First-principles data

crystal & case & functional & remark & mean relative energy of all O-site configurations, each locally relaxed only, vs. the lowest-energy structure found, charge +2 [eV] \\
\hline
O-site vacancy in 1:1 In:Zn amorphous oxide (cation atomic ratio) & 162-atom sample no. 3 & r2SCAN & a learned potential made the glass; not checked against measurements & 1.34 \\